Relaxed structures from a DFT study of Be on Al's site next to Zr on Al's site in AlN (P63mc)

They can include metastable forms and reference structures, such as a clean host or a free molecule. Learned potentials proposed many of the starting structures, and made any amorphous part.

A periodic cell (Al148BeN150Zr, charge +1, net moment 1 μB), relaxed in r2SCAN:
300
Lattice="15.5355 0 0 -7.7677 13.4541 0 0 0 14.9367" pbc="T T T"
Al 3.115 1.798 0
Al 6.216 1.796 -0.001
Al 0.032 1.854 0.005
Al 1.561 4.499 0.002
Al 4.663 4.484 -0.001
Al 10.863 4.492 0.001
Al -3.107 7.177 -0.001
Al 3.098 7.162 0.002
Al 9.326 7.161 0.002
Al 7.796 9.811 0.004
Al -4.649 9.861 -0.001
Al -6.154 12.558 0.003
Al -3.084 12.559 0
N -0.003 1.795 1.901
N 3.104 1.794 1.9
N 6.214 1.794 1.9
N 9.321 1.796 1.897
N 12.431 1.8 1.896
N -1.553 4.486 1.898
N 1.554 4.485 1.902
N 4.66 4.484 1.899
N 7.765 4.485 1.897
N 10.872 4.486 1.902
N -3.109 7.176 1.899
N 0 7.175 1.897
N 3.106 7.174 1.902
N 6.213 7.176 1.898
N 9.32 7.174 1.902
N -4.662 9.867 1.9
N -1.555 9.868 1.899
N 1.552 9.864 1.895
N 4.661 9.863 1.898
N 7.768 9.867 1.901
N -6.213 12.557 1.9
N -3.108 12.56 1.9
N -0.006 12.559 1.899
N 6.213 12.556 1.988
N 3.11 12.556 2.146
Al 1.557 0.9 2.497
Al 4.661 0.899 2.49
Al 7.765 0.898 2.489
Al 10.871 0.949 2.503
Al 13.981 0.933 2.534
Al 0.001 3.598 2.496
Al 3.108 3.589 2.491
Al 6.213 3.588 2.489
Al 9.315 3.593 2.486
Al 12.429 3.603 2.492
Al -1.554 6.282 2.488
Al 1.551 6.279 2.492
Al 4.659 6.276 2.49
Al 7.767 6.276 2.489
Al 10.875 6.28 2.492
Al -3.106 8.969 2.489
Al -0.005 8.965 2.485
Al 3.098 8.963 2.495
Al 6.216 8.959 2.494
Al 9.328 8.963 2.496
Al 1.503 11.635 2.496
Al 7.803 11.644 2.529
Al -4.652 11.658 2.495
Al -1.559 11.66 2.488
Al 4.677 11.612 2.559
N 1.55 0.896 4.396
N 4.659 0.897 4.389
N 7.767 0.898 4.388
N 10.877 0.902 4.405
N 13.982 0.903 4.414
N -0.001 3.587 4.393
N 3.106 3.588 4.39
N 6.213 3.588 4.388
N 9.32 3.588 4.387
N 12.428 3.588 4.391
N -1.555 6.279 4.387
N 1.552 6.279 4.39
N 4.66 6.278 4.389
N 7.767 6.279 4.388
N 10.874 6.279 4.39
N -3.108 8.97 4.388
N 0 8.969 4.385
N 3.108 8.969 4.393
N 6.214 8.97 4.394
N 9.32 8.97 4.393
N -4.662 11.661 4.392
N -1.555 11.661 4.388
N 1.549 11.658 4.4
N 4.664 11.65 4.435
N 7.774 11.658 4.412
Al 0.006 1.8 4.997
Al 3.109 1.796 4.981
Al 6.211 1.796 4.979
Al 9.311 1.8 4.983
Al 12.43 1.804 5.001
Al -1.554 4.489 4.982
Al 1.555 4.486 4.981
Al 4.661 4.484 4.979
Al 7.766 4.485 4.979
Al 10.872 4.487 4.979
Al -3.108 7.176 4.979
Al -0.002 7.175 4.979
Al 3.106 7.17 4.98
Al 6.214 7.171 4.981
Al 9.32 7.173 4.981
Al 4.659 9.849 5.005
Al -4.659 9.865 4.982
Al -1.555 9.866 4.977
Al 1.55 9.857 4.984
Al 7.769 9.86 4.996
Al -6.207 12.559 4.997
Al -3.107 12.559 4.98
Al -0.01 12.562 4.982
Al 3.101 12.558 4.993
Al 6.223 12.561 5.002
N -0.002 1.794 6.894
N 3.107 1.794 6.879
N 6.213 1.794 6.878
N 9.319 1.795 6.879
N 12.429 1.795 6.895
N -1.555 4.486 6.879
N 1.553 4.485 6.879
N 4.66 4.484 6.878
N 7.767 4.485 6.878
N 10.873 4.485 6.878
N -3.108 7.176 6.878
N -0.002 7.176 6.877
N 3.106 7.174 6.878
N 6.214 7.174 6.879
N 9.319 7.175 6.879
N -4.661 9.866 6.88
N -1.555 9.866 6.877
N 1.552 9.865 6.879
N 4.66 9.864 6.898
N 7.767 9.867 6.893
N -6.216 12.557 6.894
N -3.108 12.558 6.878
N -0.002 12.558 6.878
N 3.106 12.557 6.89
N 6.215 12.558 6.899
Al 1.558 0.9 7.473
Al 4.661 0.898 7.468
Al 7.764 0.898 7.469
Al 10.869 0.9 7.47
Al 13.982 0.898 7.486
Al -0.001 3.594 7.47
Al 3.107 3.589 7.468
Al 6.213 3.588 7.468
Al 9.319 3.59 7.469
Al 12.427 3.595 7.471
Al -1.555 6.281 7.469
Al 1.551 6.279 7.467
Al 4.66 6.277 7.469
Al 7.767 6.277 7.469
Al 10.874 6.279 7.467
Al -3.107 8.969 7.468
Al -0.004 8.968 7.468
Al 3.1 8.964 7.472
Al 6.215 8.962 7.475
Al 9.325 8.966 7.47
Al -4.657 11.658 7.471
Al -1.556 11.659 7.467
Al 1.547 11.658 7.467
Al 4.66 11.66 7.481
Al 7.768 11.66 7.486
N 1.557 0.899 9.37
N 4.661 0.897 9.368
N 7.766 0.897 9.368
N 10.868 0.9 9.365
N 13.98 0.894 9.397
N -0.002 3.593 9.368
N 3.107 3.588 9.368
N 6.213 3.588 9.368
N 9.319 3.588 9.368
N 12.426 3.593 9.368
N -1.555 6.28 9.368
N 1.551 6.279 9.366
N 4.66 6.278 9.368
N 7.766 6.277 9.369
N 10.874 6.279 9.366
N -3.107 8.969 9.368
N -0.003 8.969 9.367
N 3.1 8.966 9.368
N 6.213 8.963 9.37
N 9.324 8.967 9.368
N -4.658 11.658 9.369
N -1.555 11.659 9.365
N 1.546 11.657 9.363
N 4.661 11.661 9.391
N 7.763 11.662 9.397
Al 0.01 1.804 9.948
Al 12.414 1.804 9.947
Al 4.656 9.851 9.946
Al 3.09 12.562 9.94
Al 3.112 1.797 9.958
Al 6.213 1.795 9.957
Al 9.315 1.797 9.958
Al -1.555 4.489 9.957
Al 1.555 4.488 9.955
Al 4.66 4.484 9.957
Al 7.766 4.484 9.959
Al 10.87 4.488 9.956
Al -3.108 7.176 9.956
Al -0.002 7.176 9.957
Al 3.104 7.17 9.955
Al 6.213 7.169 9.96
Al 9.321 7.172 9.956
Al -4.658 9.864 9.957
Al -1.555 9.866 9.957
Al 1.547 9.865 9.955
Al 7.769 9.852 9.951
Al -6.203 12.562 9.951
Al -3.104 12.558 9.956
Al -0.006 12.557 9.954
Al 6.211 12.556 9.982
N 0.013 1.807 11.846
N 12.409 1.807 11.846
N 4.653 9.845 11.844
N 7.769 9.848 11.849
N 3.082 12.564 11.833
N 3.109 1.796 11.859
N 6.213 1.795 11.856
N 9.318 1.793 11.86
N -1.556 4.486 11.859
N 1.557 4.488 11.854
N 4.661 4.484 11.857
N 7.767 4.483 11.86
N 10.868 4.488 11.855
N -3.109 7.176 11.857
N -0.001 7.177 11.858
N 3.105 7.169 11.853
N 6.213 7.172 11.862
N 9.32 7.17 11.855
N -4.661 9.866 11.858
N -1.555 9.868 11.857
N 1.55 9.867 11.856
N -6.199 12.563 11.85
N -3.103 12.559 11.856
N -0.006 12.56 11.852
N 6.205 12.556 11.944
Al 1.56 0.902 12.441
Al 4.663 0.898 12.446
Al 7.763 0.898 12.446
Al 10.866 0.896 12.442
Al 13.979 0.958 12.389
Al 0.005 3.604 12.442
Al 3.108 3.591 12.446
Al 6.213 3.587 12.446
Al 9.319 3.586 12.449
Al 12.419 3.602 12.443
Al -1.555 6.283 12.446
Al 1.551 6.279 12.445
Al 4.657 6.275 12.446
Al 7.768 6.275 12.447
Al 10.874 6.279 12.445
Al -3.105 8.969 12.446
Al -0.003 8.97 12.449
Al 3.093 8.954 12.441
Al 6.21 8.963 12.442
Al 9.329 8.957 12.443
Al 4.596 11.628 12.387
Al 7.812 11.632 12.398
Al -4.646 11.658 12.443
Al -1.552 11.66 12.448
Al 1.535 11.659 12.442
N 1.548 0.896 14.348
N 4.662 0.898 14.347
N 7.764 0.898 14.345
N 13.98 1.058 14.294
N 0.009 3.619 14.343
N 3.106 3.589 14.347
N 6.213 3.587 14.346
N 12.411 3.606 14.344
N -1.554 6.285 14.346
N 1.55 6.28 14.344
N 4.658 6.279 14.347
N 7.766 6.277 14.349
N 10.875 6.278 14.346
N 3.081 8.94 14.34
N 9.339 8.947 14.344
N -3.101 8.969 14.346
N 0.006 8.981 14.348
N 4.445 11.609 14.294
N 7.881 11.591 14.305
N -4.63 11.656 14.345
N -1.537 11.663 14.348
N 1.583 11.695 14.349
N 10.882 0.812 14.357
N 9.326 3.569 14.351
N 6.2 8.989 14.351
Be 3.021 12.551 14.515
Al 9.331 1.757 14.93
Al 12.372 1.828 14.932
Al -1.558 4.495 14.933
Al 7.769 4.476 14.934
Al 0.002 7.184 14.933
Al 6.209 7.172 14.935
Al 4.598 9.831 14.934
Al -1.548 9.87 14.935
Al 1.562 9.896 14.926
Al 0.023 12.564 14.932
Zr 6.153 12.556 14.85

A periodic cell (Al148BeN150Zr), relaxed in r2SCAN:
300
Lattice="15.5355 0 0 -7.7677 13.4541 0 0 0 14.9367" pbc="T T T"
Al 3.106 1.797 -0.001
Al -1.548 4.499 -0.001
Al 1.553 4.484 -0.001
Al 4.658 4.484 -0.001
Al 7.759 4.499 -0.001
Al -3.11 7.177 -0.001
Al -0.009 7.162 0.002
Al 6.221 7.162 0.002
Al 9.321 7.177 -0.001
Al 1.515 9.814 -0.001
Al 4.696 9.814 -0.001
Al -4.662 9.867 -0.001
Al -6.198 12.561 0.002
Al -3.126 12.561 0.002
Al -0.076 12.56 -0.001
Al 6.288 12.56 -0.001
N -0.001 1.796 1.898
N 3.106 1.796 1.9
N 6.212 1.796 1.898
N 9.318 1.801 1.889
N 12.429 1.801 1.889
N -1.551 4.489 1.902
N 1.553 4.486 1.9
N 4.658 4.486 1.9
N 7.763 4.489 1.902
N 10.873 4.489 1.899
N -3.107 7.177 1.901
N -0.001 7.176 1.903
N 3.106 7.179 1.899
N 6.212 7.176 1.903
N 9.319 7.177 1.901
N -4.662 9.869 1.901
N -1.555 9.868 1.901
N 1.55 9.866 1.896
N 4.662 9.866 1.896
N 7.767 9.868 1.901
N -6.213 12.56 1.903
N -3.111 12.56 1.903
N -0.007 12.557 1.896
N 3.106 12.562 1.927
N 6.218 12.557 1.896
Al 1.553 0.901 2.491
Al 4.659 0.901 2.491
Al 7.766 0.903 2.486
Al 10.873 0.927 2.499
Al 13.981 0.903 2.486
Al -0.001 3.59 2.49
Al 3.106 3.589 2.49
Al 6.212 3.59 2.49
Al 9.319 3.596 2.487
Al 12.428 3.596 2.487
Al -1.556 6.28 2.493
Al 1.552 6.278 2.491
Al 4.659 6.278 2.491
Al 7.767 6.28 2.493
Al 10.873 6.281 2.49
Al -3.11 8.97 2.49
Al -0.006 8.967 2.495
Al 3.106 8.97 2.493
Al 6.218 8.967 2.495
Al 9.321 8.97 2.49
Al -4.662 11.661 2.494
Al -1.562 11.66 2.496
Al 1.534 11.653 2.504
Al 4.678 11.653 2.504
Al 7.773 11.66 2.496
N 1.552 0.899 4.39
N 4.66 0.899 4.39
N 7.768 0.897 4.388
N 10.873 0.902 4.39
N 13.979 0.897 4.388
N -0.001 3.588 4.39
N 3.106 3.589 4.39
N 6.213 3.588 4.39
N 9.32 3.589 4.387
N 12.427 3.589 4.387
N -1.555 6.28 4.392
N 1.553 6.28 4.39
N 4.659 6.28 4.39
N 7.766 6.28 4.392
N 10.873 6.28 4.39
N -3.108 8.971 4.39
N 0 8.971 4.393
N 3.106 8.974 4.393
N 6.211 8.971 4.393
N 9.32 8.971 4.39
N -4.662 11.661 4.392
N -1.554 11.662 4.394
N 1.55 11.661 4.394
N 4.662 11.661 4.394
N 7.765 11.662 4.394
Al -0.003 1.795 4.981
Al 3.106 1.796 4.981
Al 6.214 1.795 4.98
Al 9.319 1.797 4.984
Al 12.428 1.797 4.984
Al -1.556 4.485 4.981
Al 1.552 4.485 4.98
Al 4.66 4.485 4.98
Al 7.767 4.485 4.981
Al 10.873 4.485 4.981
Al -3.109 7.176 4.981
Al -0.001 7.175 4.981
Al 3.106 7.176 4.981
Al 6.213 7.175 4.981
Al 9.321 7.176 4.981
Al -4.662 9.867 4.981
Al -1.556 9.867 4.982
Al 1.552 9.869 4.991
Al 4.66 9.869 4.991
Al 7.767 9.867 4.982
Al -6.215 12.56 4.981
Al -3.109 12.56 4.981
Al -0.001 12.561 4.99
Al 3.106 12.561 4.982
Al 6.213 12.561 4.99
N -0.004 1.794 6.879
N 3.106 1.794 6.88
N 6.215 1.794 6.879
N 9.323 1.793 6.879
N 12.424 1.793 6.879
N -1.557 4.483 6.88
N 1.552 4.484 6.88
N 4.66 4.484 6.88
N 7.768 4.483 6.88
N 10.873 4.484 6.879
N -3.109 7.176 6.879
N -0.001 7.176 6.88
N 3.106 7.176 6.879
N 6.213 7.176 6.88
N 9.32 7.176 6.879
N -4.662 9.867 6.879
N -1.556 9.867 6.879
N 1.552 9.872 6.891
N 4.659 9.872 6.891
N 7.767 9.867 6.879
N -6.216 12.559 6.879
N -3.108 12.559 6.879
N 0.004 12.558 6.89
N 3.106 12.557 6.879
N 6.208 12.558 6.89
Al 1.55 0.899 7.471
Al 4.661 0.899 7.471
Al 7.772 0.903 7.478
Al 10.873 0.894 7.483
Al 13.975 0.903 7.478
Al -0.003 3.587 7.471
Al 3.106 3.588 7.47
Al 6.215 3.587 7.471
Al 9.322 3.584 7.476
Al 12.425 3.584 7.476
Al -1.557 6.276 7.469
Al 1.552 6.278 7.469
Al 4.66 6.278 7.469
Al 7.768 6.276 7.469
Al 10.873 6.276 7.47
Al -3.109 8.969 7.469
Al -0.004 8.969 7.47
Al 3.106 8.968 7.471
Al 6.215 8.969 7.47
Al 9.321 8.969 7.469
Al -4.662 11.661 7.468
Al -1.555 11.661 7.469
Al 1.561 11.668 7.492
Al 4.651 11.668 7.492
Al 7.767 11.661 7.469
N 1.55 0.899 9.37
N 4.661 0.899 9.37
N 7.772 0.903 9.373
N 10.874 0.888 9.373
N 13.975 0.903 9.373
N -0.002 3.587 9.369
N 3.106 3.588 9.37
N 6.214 3.587 9.369
N 9.323 3.582 9.372
N 12.424 3.582 9.372
N -1.557 6.275 9.368
N 1.552 6.277 9.369
N 4.66 6.277 9.369
N 7.768 6.275 9.368
N 10.873 6.278 9.367
N -3.109 8.969 9.368
N -0.004 8.967 9.367
N 3.106 8.964 9.367
N 6.216 8.967 9.367
N 9.321 8.969 9.368
N -4.662 11.66 9.366
N -1.558 11.659 9.365
N 1.563 11.668 9.403
N 4.648 11.669 9.403
N 7.77 11.659 9.365
Al -0.008 1.795 9.964
Al 3.106 1.794 9.959
Al 6.219 1.795 9.964
Al 9.338 1.788 9.998
Al 12.409 1.788 9.998
Al -1.561 4.479 9.96
Al 1.55 4.482 9.959
Al 4.661 4.482 9.959
Al 7.772 4.479 9.96
Al 10.873 4.482 9.962
Al -3.11 7.173 9.958
Al -0.004 7.171 9.956
Al 3.106 7.171 9.958
Al 6.216 7.171 9.956
Al 9.321 7.173 9.958
Al -4.662 9.867 9.957
Al -1.557 9.866 9.956
Al 1.552 9.859 9.951
Al 4.66 9.859 9.951
Al 7.768 9.866 9.956
Al -6.214 12.559 9.955
Al -3.11 12.559 9.955
Al -0.01 12.566 9.951
Al 3.106 12.587 10.047
Al 6.222 12.566 9.951
N 1.546 9.847 11.846
N 4.665 9.847 11.846
N -0.027 12.561 11.843
N 6.238 12.561 11.843
N -0.012 1.791 11.864
N 3.106 1.793 11.859
N 6.224 1.791 11.864
N 9.366 1.776 11.877
N 12.381 1.776 11.877
N -1.561 4.479 11.857
N 1.55 4.481 11.859
N 4.661 4.481 11.859
N 7.773 4.479 11.857
N 10.873 4.492 11.858
N -3.109 7.176 11.857
N -0.005 7.167 11.855
N 3.106 7.171 11.86
N 6.217 7.167 11.855
N 9.321 7.176 11.857
N -4.662 9.868 11.857
N -1.558 9.866 11.857
N 7.769 9.866 11.857
N -6.209 12.56 11.853
N -3.115 12.56 11.853
N 3.106 12.585 11.992
Al 1.546 0.899 12.445
Al 4.665 0.898 12.445
Al 7.808 0.903 12.437
Al 13.939 0.903 12.437
Be 10.874 1 12.43
Al -0.009 3.585 12.445
Al 3.106 3.587 12.446
Al 6.221 3.585 12.445
Al 9.336 3.563 12.44
Al 12.411 3.563 12.44
Al -1.561 6.27 12.444
Al 1.549 6.274 12.445
Al 4.662 6.274 12.445
Al 7.773 6.27 12.444
Al 10.873 6.277 12.446
Al -3.111 8.967 12.446
Al -0.011 8.958 12.441
Al 3.106 8.966 12.437
Al 6.223 8.958 12.441
Al 9.323 8.967 12.446
Al 1.51 11.648 12.381
Al 4.701 11.648 12.381
Al -4.662 11.662 12.444
Al -1.569 11.661 12.441
Al 7.78 11.661 12.441
N 1.554 0.898 14.348
N 4.658 0.898 14.348
N 10.874 1.088 14.268
N 0 3.591 14.348
N 3.106 3.589 14.347
N 6.212 3.591 14.348
N 9.307 3.632 14.345
N 12.44 3.632 14.345
N -1.557 6.283 14.345
N 1.552 6.279 14.348
N 4.66 6.279 14.348
N 7.768 6.283 14.345
N 10.873 6.29 14.347
N -0.025 8.942 14.343
N 6.237 8.942 14.343
N -3.114 8.968 14.346
N 3.106 8.977 14.346
N 9.325 8.968 14.347
N 1.391 11.577 14.29
N 4.82 11.577 14.29
N -4.662 11.659 14.346
N -1.596 11.654 14.343
N 7.807 11.654 14.343
N 7.77 0.894 14.35
N 13.977 0.895 14.35
Zr 3.106 12.598 14.747
Al 0.001 1.798 14.932
Al 6.21 1.798 14.932
Al 9.3 1.857 14.914
Al 12.447 1.857 14.914
Al 10.873 4.5 14.931
Al 3.106 7.171 14.935
Al -1.567 9.861 14.935
Al 7.779 9.861 14.935

A periodic cell (Al148BeN150Zr, charge -1, net moment 1 μB), relaxed in r2SCAN:
300
Lattice="15.5355 0 0 -7.7677 13.4541 0 0 0 14.9367" pbc="T T T"
Al 0.001 1.794 0.001
Al 3.108 1.793 0.001
Al 6.214 1.794 0.002
Al 9.32 1.795 0.001
Al 12.428 1.793 0.001
Al -1.552 4.484 0.002
Al 1.554 4.484 0.001
Al 4.662 4.484 0.001
Al 7.768 4.488 0
Al 10.875 4.485 0.002
Al -3.106 7.174 0.001
Al 0.001 7.174 0.002
Al 3.107 7.175 0.001
Al 6.216 7.18 0.002
Al 9.325 7.176 0
Al -4.66 9.863 0
Al -1.554 9.866 0.002
Al 1.553 9.867 0.001
Al 4.665 9.863 0.002
Al -6.217 12.553 0.002
Al -3.11 12.555 0
Al -0.002 12.557 0.001
Al 3.107 12.557 -0.001
Al 6.219 12.555 0.002
N 0 1.795 1.898
N 3.108 1.793 1.9
N 6.213 1.794 1.902
N 9.319 1.795 1.901
N 12.426 1.794 1.9
N -1.553 4.485 1.901
N 1.553 4.484 1.901
N 4.662 4.483 1.9
N 7.768 4.486 1.899
N 10.874 4.486 1.9
N -3.106 7.175 1.899
N 0 7.175 1.901
N 3.106 7.174 1.898
N 6.216 7.179 1.906
N 9.323 7.177 1.898
N -4.662 9.864 1.898
N -1.555 9.866 1.9
N 1.552 9.867 1.9
N 4.663 9.864 1.906
N 7.767 9.866 1.887
N -6.216 12.553 1.906
N -3.108 12.556 1.899
N -0.002 12.558 1.901
N 3.104 12.559 1.898
N 6.217 12.556 1.906
Al 1.553 0.895 2.487
Al 4.66 0.894 2.492
Al 7.767 0.897 2.492
Al 10.873 0.898 2.49
Al 13.982 0.898 2.487
Al 0 3.587 2.491
Al 3.108 3.587 2.489
Al 6.216 3.589 2.492
Al 9.32 3.59 2.492
Al 12.427 3.59 2.49
Al -1.555 6.279 2.492
Al 1.553 6.278 2.491
Al 4.662 6.28 2.487
Al 7.774 6.282 2.493
Al 10.873 6.283 2.494
Al -3.112 8.969 2.494
Al -0.003 8.969 2.49
Al 3.106 8.968 2.487
Al 6.226 8.975 2.504
Al 9.314 8.973 2.498
Al 7.768 11.646 2.504
Al -4.661 11.653 2.493
Al -1.557 11.659 2.492
Al 1.552 11.661 2.49
Al 4.659 11.661 2.485
N 1.553 0.9 4.382
N 4.661 0.894 4.391
N 7.766 0.897 4.391
N 10.871 0.899 4.388
N 13.98 0.903 4.382
N 0 3.588 4.39
N 3.107 3.588 4.387
N 6.217 3.589 4.391
N 9.32 3.589 4.39
N 12.427 3.591 4.388
N -1.553 6.278 4.39
N 1.553 6.278 4.39
N 4.657 6.277 4.382
N 7.775 6.28 4.386
N 10.875 6.283 4.388
N -3.111 8.967 4.388
N -0.004 8.969 4.388
N 3.101 8.967 4.382
N 6.226 8.977 4.415
N 9.31 8.976 4.39
N 7.767 11.646 4.415
N -4.659 11.653 4.386
N -1.556 11.66 4.39
N 1.55 11.662 4.388
N 4.652 11.665 4.378
Al 0 1.792 4.979
Al 3.107 1.793 4.978
Al 6.212 1.795 4.982
Al 9.319 1.798 4.981
Al 12.426 1.797 4.977
Al -1.555 4.486 4.981
Al 1.554 4.484 4.98
Al 4.661 4.485 4.978
Al 7.771 4.494 4.986
Al 10.873 4.493 4.982
Al -3.11 7.177 4.985
Al -0.002 7.176 4.981
Al 3.108 7.176 4.979
Al 6.218 7.168 4.97
Al 9.325 7.194 5.011
Al -4.675 9.854 5.011
Al -1.562 9.864 4.982
Al 1.549 9.866 4.977
Al 4.654 9.872 4.967
Al -3.114 12.55 4.986
Al -6.206 12.557 4.97
Al -0.005 12.557 4.981
Al 3.103 12.559 4.979
Al 6.206 12.56 4.967
Al 7.789 9.854 5.083
N 0 1.794 6.879
N 3.111 1.798 6.874
N 6.211 1.795 6.881
N 9.316 1.799 6.88
N 12.42 1.803 6.874
N -1.552 4.483 6.879
N 1.554 4.484 6.879
N 4.659 4.479 6.874
N 7.77 4.498 6.884
N 10.874 4.49 6.877
N 6.206 7.149 6.854
N -3.099 7.17 6.881
N 0.002 7.174 6.879
N 3.106 7.175 6.879
N 9.337 7.211 6.882
N -4.684 9.835 6.882
N -1.558 9.864 6.877
N 1.541 9.869 6.874
N 4.629 9.877 6.852
N -3.118 12.548 6.884
N -6.196 12.577 6.854
N -0.007 12.559 6.88
N 3.098 12.562 6.879
N 6.189 12.579 6.852
N 7.775 9.862 7.02
Al 6.165 8.936 7.425
Al 7.772 11.72 7.425
Al 1.56 0.901 7.469
Al 4.656 0.889 7.467
Al 7.764 0.899 7.468
Al 10.871 0.902 7.467
Al 13.973 0.907 7.467
Al 0 3.587 7.47
Al 3.109 3.586 7.469
Al 6.218 3.595 7.467
Al 9.321 3.599 7.468
Al 12.423 3.595 7.468
Al -1.554 6.278 7.47
Al 1.554 6.278 7.47
Al 4.66 6.27 7.469
Al 7.795 6.322 7.46
Al 10.863 6.3 7.466
Be 9.46 8.889 7.462
Al -3.132 8.968 7.466
Al -0.009 8.97 7.468
Al 3.093 8.972 7.467
Al -4.685 11.615 7.46
Al -1.563 11.655 7.468
Al 1.547 11.661 7.467
Al 4.657 11.662 7.46
N 9.58 8.82 9.246
N 5.992 8.859 9.296
N 7.752 11.907 9.296
N 1.574 0.937 9.367
N 4.662 0.897 9.37
N 7.766 0.898 9.369
N 10.868 0.901 9.37
N 13.958 0.942 9.365
N 0.002 3.591 9.37
N 3.107 3.587 9.369
N 6.215 3.586 9.37
N 9.32 3.587 9.371
N 12.432 3.586 9.368
N 4.636 6.241 9.367
N 10.914 6.229 9.369
N -1.541 6.271 9.37
N 1.551 6.274 9.37
N 7.767 6.289 9.37
N -3.045 8.959 9.369
N 0.003 8.967 9.368
N 3.056 8.968 9.365
N -4.67 11.656 9.37
N -1.553 11.661 9.371
N 1.547 11.663 9.37
N 4.656 11.663 9.367
Zr 7.872 9.806 9.616
Al 9.372 7.122 9.944
Al -4.589 9.849 9.944
Al 0 1.797 9.954
Al 3.116 1.805 9.962
Al 6.214 1.794 9.957
Al 9.316 1.795 9.958
Al 12.417 1.807 9.962
Al -1.552 4.482 9.957
Al 1.555 4.484 9.957
Al 4.655 4.471 9.962
Al 7.767 4.491 9.953
Al 10.884 4.467 9.961
Al 6.178 7.145 9.964
Al -3.095 7.168 9.952
Al 0.003 7.175 9.957
Al 3.104 7.174 9.954
Al -1.533 9.867 9.961
Al 1.536 9.869 9.962
Al 4.6 9.858 9.961
Al -6.206 12.603 9.964
Al -3.113 12.555 9.953
Al -0.004 12.561 9.958
Al 3.102 12.56 9.956
Al 6.19 12.613 9.961
N 0 1.794 11.859
N 3.11 1.796 11.864
N 6.214 1.793 11.859
N 9.319 1.793 11.86
N 12.426 1.794 11.864
N -1.552 4.482 11.86
N 1.555 4.483 11.86
N 4.66 4.48 11.864
N 7.768 4.484 11.857
N 10.878 4.476 11.864
N -3.1 7.171 11.858
N 0.003 7.175 11.86
N 3.107 7.175 11.859
N 6.208 7.165 11.861
N 9.335 7.163 11.853
N -4.643 9.861 11.853
N -1.545 9.868 11.864
N 1.552 9.868 11.864
N 4.654 9.867 11.86
N 7.78 9.859 11.908
N -6.208 12.568 11.861
N -3.106 12.557 11.857
N 0 12.559 11.86
N 3.106 12.558 11.859
N 6.21 12.562 11.861
Al 4.661 0.895 12.448
Al 7.767 0.897 12.448
Al 10.873 0.897 12.449
Al 0.001 3.586 12.447
Al 6.216 3.588 12.448
Al 9.321 3.588 12.447
Al -1.55 6.276 12.447
Al 1.555 6.278 12.447
Al 7.772 6.284 12.441
Al 10.882 6.274 12.447
Al -3.1 8.965 12.447
Al 6.229 8.968 12.431
Al 9.325 8.967 12.443
Al 7.776 11.647 12.431
Al -4.663 11.653 12.441
Al -1.554 11.66 12.447
Al 1.553 11.661 12.449
Al 4.664 11.658 12.448
Al 1.554 0.898 12.452
Al 13.983 0.896 12.451
Al 3.108 3.587 12.452
Al 12.43 3.586 12.452
Al 4.66 6.277 12.452
Al 0.002 8.968 12.452
Al 3.108 8.969 12.451
N 4.662 0.896 14.348
N 7.767 0.897 14.349
N 10.873 0.897 14.349
N 0.001 3.588 14.348
N 6.215 3.587 14.348
N 9.321 3.587 14.348
N -1.551 6.277 14.348
N 1.554 6.277 14.348
N 7.769 6.279 14.346
N 10.879 6.275 14.348
N -3.102 8.967 14.348
N 6.207 8.965 14.346
N 9.332 8.963 14.349
N -4.661 11.658 14.346
N -1.554 11.66 14.348
N 1.552 11.661 14.349
N 7.768 11.668 14.346
N 1.555 0.898 14.353
N 13.981 0.898 14.352
N 3.107 3.587 14.351
N 12.43 3.587 14.352
N 4.66 6.276 14.353
N 0.001 8.968 14.352
N 3.105 8.969 14.352
N 4.661 11.66 14.352
Al 7.769 9.865 14.915
